Computed values

β-Si3N4(0001) with 6.0 NH2 and 6.0 NH per nm², N atom (in C4H14N3Ti; bonded to 2 C and Ti; accepting an H bond from N; one of 2 alike) of the adsorbed product of the step N-Ti(NMe2)3* + NH3 → N-Ti(NH2)(NMe2)2* + HNMe2 (earlier: Ti(NMe2)4 binds at N-H and loses NMe2 as HNMe2), coverage 0.67 per nm²; HSE06 ΔSCF on r²SCAN+rVV10 geometries (remark: its lab check passed, but had no case like this; the product may have lower forms); N 1s binding energy (referenced to the vacuum level of the adsorbate-free surface, calibrated to one measured line): 402.07 eV; N 1s CLS relative to the substrate component: 1.63 eV
(101)-oriented α-cristobalite SiO2 with a single-silanol surface concentration of 4.9 × 10¹⁴ cm⁻², N atom (in C10H24MoN3; bonded to 2 C and Mo) of the adsorbed product of the step O-H* + Mo(NtBu)2(NMe2)2 → O-Mo(NtBu)2(NMe2)* + HNMe2, adsorbed at an areal density of 0.61/nm²; r²SCAN ΔSCF on r²SCAN+rVV10 geometries (remark: its lab check passed, but had no case like this; the product may have lower forms); N 1s binding energy (referenced to the vacuum level of the adsorbate-free surface, calibrated to one measured line): 403.96 eV